r2SCAN+rVV10 gives Bi1 O1 S1 [P1̄] a net magnetization of 0.00 μ_B/atom. r2SCAN meta-GGA predicts that Fe3 Li4 Na9 O27 Ti5 Zr3 [P3] has a density of 3.97 g/cm3 and a cohesive energy of 5.52 eV/atom. r2SCAN+U+rVV10 predicts that MoBr4Cl [P-1] (remark: not an altermagnet) has a transport spin polarization for the optimal current direction of 0.00 %, a max. AM spin splitting of 0.00 eV and an average altermagnetic (AM) splitting of opposite-spin bands of 0.000 eV. r2SCAN meta-GGA gives monoclinic Nb₁₂O₂₉ a B0 of 169 GPa. r2SCAN meta-GGA gives Mn1 S4 Sc2 [Fd3̄m] (element: Li) a mean lithium binding energy at interstitial sites of 0.67 eV, a mean lithium intercalation potential of 0.67 V, a relative volume change on filling with lithium of -0.7 %, a lithium atoms accommodated per host formula unit of 1.5 and an energy of the Li-filled structure relative to competing phases of 134 meV/atom. r2SCAN meta-GGA gives Fe1 Li1 S4 Zn2 [Pmc2₁] a density of 3.39 g/cm3, an E_compound − E_competing phases of 63 meV/atom and a cohesive energy of 3.53 eV/atom. r2SCAN meta-GGA predicts that Cr1 Ge1 Y6 [Amm2] has a volume per atom of 29.1 Å³/atom. r2SCAN meta-GGA gives Fe2 Mn5 S8 [I4/mmm] (remark: the magnetic order is undecided) a largest atom-resolved magnetic moment of 4.24 μ_B, a magnetisation μ0M of 0.58 T, a magnitude of the spin polarization at the Fermi level of 97 % and an E(lowest non-FM order) − E(FM) of -73 meV per magnetic atom. r2SCAN meta-GGA gives Bi1 Cd1 Ge1 Hg1 Na1 Sr1 [P2₁/m] a volume per atom of 27.1 Å³/atom. r2SCAN meta-GGA gives Cu3SiO5 [Cmc21] a ΔHf of -1.45 eV/atom. r2SCAN+rVV10 predicts that a Bi1 Cl8 Sb1(011) slab [P2₁/c] has a surface energy σ of 0.09 J m-2. HSE06 hybrid DFT predicts that K4MnFe3O8 [P-4] has a net magnetization of 0.06 μ_B/atom. r2SCAN meta-GGA gives Co1 Fe2 Sn1 [Cmcm] a largest atom-resolved magnetic moment of 2.88 μ_B, a magnetisation μ0M of 1.53 T, a magnitude of the spin polarization at the Fermi level of 29 % and an E(lowest non-FM order) − E(FM) of 36 meV per magnetic atom. r2SCAN meta-GGA predicts that Fe2 Ge1 Sn1 [P3̄m1] has a density of 6.59 g/cm3, an E_compound − E_competing phases of 67 meV/atom, a cohesive energy of 4.10 eV/atom and a total density of states (TDOS) at EF of 0.40 per eV per atom. r2SCAN meta-GGA predicts that Ca2 Mg4 Ni1 S7 [R3̄m] has a B0 of 77 GPa. HSE06 hybrid DFT gives Al6 O16 Ta1 V3 [P1̄] a largest atom-resolved magnetic moment of 1.53 μ_B, a magnetisation μ0M of 0.00 T and an E(lowest non-FM order) − E(FM) of -6 meV per magnetic atom.